Simulation summary

PBEsol ΔSCF on r²SCAN+rVV10 geometries run on amorphous SiO2 with a surface Si-CH3 density of 4.1 nm⁻², F atom (bonded to Si of the surface) of reacted NF3 (split into CH3F2N (with CH3 from the slab, with no bond to the surface) and F (on Si)), at a coverage of 0.69/nm² (remark: not checked against measurements; one small patch, and a learned potential made the glass; other products may be lower) finished: F 1s binding energy shift relative to F bonded to N in gas-phase NF3 = -2.95 eV
HSE06 ΔSCF on r²SCAN+rVV10 geometries run on Si(100)-(2×1) with the dangling bond of every dimer atom saturated by one Cl, F atom (bonded to Si of the surface; 1.4 Å below the adsorbate-free surface's top heavy atom) of reacted XeF2 (split into Xe (with no bond to the surface) and 2 × F (on Si)), at a coverage of 0.85/nm² (remark: not checked against measurements; other products may be lower) finished: F 1s binding energy shift relative to F bonded to Xe in gas-phase XeF2 = 0.32 eV
HSE06 ΔSCF on r²SCAN+rVV10 geometries run on fluorinated m-HfO2(001) with 7.6 bridging F/nm², F atom (bonded to Hf of the surface) of reacted HF (split into F (on Hf) and H (on O)), at a coverage of 0.95/nm² (remark: not checked against measurements; one of several forms of this termination; the surface is metastable, as it has a lower form; other products may be lower) finished: F 1s binding energy shift relative to F bonded to H in gas-phase HF = -4.50 eV
r²SCAN ΔSCF on r²SCAN+rVV10 geometries run on non-crystalline Al2O3 carrying 7.2 OH per nm² of surface, F atom (bonded to C; one of 6 alike) of intact adsorbed hexafluoroacetylacetone (enol), at a coverage of 0.90/nm² (remark: not checked against measurements; one small patch, and a learned potential made the glass; the surface is metastable, as it has a lower form) finished: F 1s core-level shift vs. C-bonded F lying 1.34 Å from its non-hydrogen neighbour in gaseous Hhfac = -0.96 eV, initial-state part of the F 1s shift (relative to F bonded to C in gaseous Hhfac, 1.34 Å from its heavy neighbour) = -0.35 eV, final-state (screening) part of the F 1s shift (relative to F bonded to C in gaseous Hhfac, 1.34 Å from its heavy neighbour) = -0.61 eV